DFT results

formula  case  method  remark  stiffened longitudinal acoustic velocity along c [km/s]
wurtzite Al$_{0.67}$Sc$_{0.33}$N in which Ca replaces 12.5% of the cations and 4.17% of the N sites are left vacant for charge compensation  stress-free, one quasi-random Al26Sc16Ca6N46 cell  HSE06  linear only in small strains  8.01
wurtzite AlN with Sc on 4.17% of the cation sites  stress-free, one quasi-random Al46Sc2N48 cell  r2SCAN  -  10.85
wurtzite Al0.75Sc0.25N with Y on 8.33% of the cation sites  (0001) film at +2% biaxial strain, one quasi-random Al32Sc12Y4N48 cell  LDA  not checked against measurements  8.23
wurtzite AlN with 25% Zn and 25% Hf on the cation sublattice  stress-free, one quasi-random Al24Zn12Hf12N48 cell  PBEsol  -  6.20
wurtzite-type Al$_{0.83}$Sc$_{0.17}$N with yttrium substituted on 16.7% of the cation sites  stress-free, one quasi-random Al32Sc8Y8N48 cell  r²SCAN+rVV10  -  8.45
wurtzite-type ZnO with calcium substituted on 33.3% of the cation sites  stress-free, one quasi-random Zn32Ca16O48 cell  r2SCAN  not checked against measurements  5.85
wurtzite AlN with 16.7% Ca and 8.33% V on the cation sublattice  stress-free, one quasi-random Al36Ca8V4N48 cell  LDA  -  9.05
wurtzite GaN with Zn on 12.5% of the cation sites and Mo on 4.17% of the cation sites  stress-free, one quasi-random Ga40Zn6Mo2N48 cell  LDA  not checked against measurements; the gap is narrow, which makes responses unsure  7.59
wurtzite AlN with Mg on 16.7% of the cation sites and Zr on 16.7% of the cation sites  (0001) film at 0% biaxial strain, one quasi-random Al32Mg8Zr8N48 cell  r2SCAN  not checked against measurements  8.72
wurtzite BeO with Mg on 50% of the cation sites  stress-free, one quasi-random Be24Mg24O48 cell  PBEsol  not checked against measurements  8.90
wurtzite Al0.83Sc0.17N with Y on 12.5% of the cation sites  stress-free, one quasi-random Al34Sc8Y6N48 cell  LDA  -  8.45
wurtzite AlN with Mg on 2.08% of the cation sites and O on 2.08% of the anion sites  stress-free, one quasi-random Al47MgN47O cell  r²SCAN+rVV10  -  11.11
wurtzite AlN with Ca on 8.33% of the cation sites and Si on 8.33% of the cation sites  (0001) film at +2% biaxial strain, one quasi-random Al40Ca4Si4N48 cell  r²SCAN+rVV10  not checked against measurements  10.12
wurtzite-type AlN with yttrium substituted on 33.3% of the cation sites  stress-free, one quasi-random Al32Y16N48 cell  LDA  -  7.88
wurtzite AlN with 16.7% Zn and 16.7% Hf on the cation sublattice  (0001) film at +3% biaxial strain, one quasi-random Al32Zn8Hf8N48 cell  LDA  not checked against measurements  7.08
wurtzite AlN with Mg on 8.33% of the cation sites and Ti on 8.33% of the cation sites  stress-free, one quasi-random Al40Mg4Ti4N48 cell  LDA  -  9.99